{"compound": "KSb2O4H2Te2", "space_group": "#148", "method": "r²SCAN with spin–orbit coupling", "valence-band spin-splitting energy [meV]": 0.00, "valence-band spin-splitting strength α_v [eV Å]": 0.00, "energy separation of the spin-split conduction bands [meV]": 0.00, "conduction-band spin-splitting constant α [eV Å]": 0.00}
{"compound": "RhBr2Cl", "space_group": "#70", "method": "r²SCAN with spin–orbit coupling", "valence-band spin-splitting energy [meV]": 0.00, "valence-band spin-splitting strength α_v [eV Å]": 0.00, "energy separation of the spin-split conduction bands [meV]": 0.00, "conduction-band spin-splitting constant α [eV Å]": 0.00}
{"compound": "Ba3NI3", "space_group": "#12", "method": "r²SCAN with spin–orbit coupling", "valence-band spin-splitting energy [meV]": 0.00, "valence-band spin-splitting strength α_v [eV Å]": 0.00, "energy separation of the spin-split conduction bands [meV]": 0.00, "conduction-band spin-splitting constant α [eV Å]": 0.00}
{"compound": "C11H19N3O6", "space_group": "#2", "method": "r²SCAN with spin–orbit coupling", "valence-band spin-splitting energy [meV]": 0.00, "valence-band spin-splitting strength α_v [eV Å]": 0.00, "energy separation of the spin-split conduction bands [meV]": 0.00, "conduction-band spin-splitting constant α [eV Å]": 0.00}
{"compound": "SrGe6N8", "space_group": "#44", "method": "r²SCAN with spin–orbit coupling", "valence-band spin-splitting energy [meV]": 0.00, "energy separation of the spin-split conduction bands [meV]": 0.00}
{"compound": "Rb4OSe", "space_group": "Fddd", "method": "r²SCAN with spin–orbit coupling", "valence-band spin-splitting energy [meV]": 0.00, "valence-band spin-splitting strength α_v [eV Å]": 0.00, "energy separation of the spin-split conduction bands [meV]": 0.00, "conduction-band spin-splitting constant α [eV Å]": 0.00}
{"compound": "CaGaTaO5", "space_group": "#15", "method": "r²SCAN with spin–orbit coupling", "valence-band spin-splitting energy [meV]": 0.00, "valence-band spin-splitting strength α_v [eV Å]": 0.00, "energy separation of the spin-split conduction bands [meV]": 0.00, "conduction-band spin-splitting constant α [eV Å]": 0.00}
{"compound": "Ba5SiO4Cl6", "space_group": "#15", "method": "r²SCAN with spin–orbit coupling", "valence-band spin-splitting energy [meV]": 0.00, "valence-band spin-splitting strength α_v [eV Å]": 0.00, "energy separation of the spin-split conduction bands [meV]": 0.00, "conduction-band spin-splitting constant α [eV Å]": 0.00}
{"compound": "NbSbO4", "space_group": "#2", "method": "r²SCAN with spin–orbit coupling", "valence-band spin-splitting energy [meV]": 0.00, "valence-band spin-splitting strength α_v [eV Å]": 0.00, "energy separation of the spin-split conduction bands [meV]": 0.00, "conduction-band spin-splitting constant α [eV Å]": 0.00}
{"compound": "La2Ta3O8S2", "space_group": "#58", "method": "r²SCAN with spin–orbit coupling", "valence-band spin-splitting energy [meV]": 0.00, "valence-band spin-splitting strength α_v [eV Å]": 0.00, "energy separation of the spin-split conduction bands [meV]": 0.00, "conduction-band spin-splitting constant α [eV Å]": 0.00}
{"compound": "lead tetrafluoride", "space_group": "#139", "method": "r²SCAN with spin–orbit coupling", "valence-band spin-splitting energy [meV]": 0.00, "valence-band spin-splitting strength α_v [eV Å]": 0.00, "energy separation of the spin-split conduction bands [meV]": 0.00, "conduction-band spin-splitting constant α [eV Å]": 0.00}
{"compound": "Ag5SbO5", "space_group": "C2/m", "method": "r²SCAN with spin–orbit coupling", "valence-band spin-splitting energy [meV]": 0.00, "valence-band spin-splitting strength α_v [eV Å]": 0.00, "energy separation of the spin-split conduction bands [meV]": 0.00, "conduction-band spin-splitting constant α [eV Å]": 0.00}
{"compound": "C40H16Br2N8O2", "space_group": "#5", "method": "r²SCAN with spin–orbit coupling", "valence-band spin-splitting energy [meV]": 0.00, "energy separation of the spin-split conduction bands [meV]": 0.00}
{"compound": "C15H7NO3S", "space_group": "P-1", "method": "r²SCAN with spin–orbit coupling", "valence-band spin-splitting energy [meV]": 0.00, "valence-band spin-splitting strength α_v [eV Å]": 0.00, "energy separation of the spin-split conduction bands [meV]": 0.00, "conduction-band spin-splitting constant α [eV Å]": 0.00}
{"compound": "Ra3ZnGe2O8", "space_group": "#164", "method": "r²SCAN with spin–orbit coupling", "valence-band spin-splitting energy [meV]": 0.00, "valence-band spin-splitting strength α_v [eV Å]": 0.00, "energy separation of the spin-split conduction bands [meV]": 0.00, "conduction-band spin-splitting constant α [eV Å]": 0.00}
{"compound": "C11H12N2O9", "space_group": "#2", "method": "r²SCAN with spin–orbit coupling", "valence-band spin-splitting energy [meV]": 0.00, "valence-band spin-splitting strength α_v [eV Å]": 0.00, "energy separation of the spin-split conduction bands [meV]": 0.00, "conduction-band spin-splitting constant α [eV Å]": 0.00}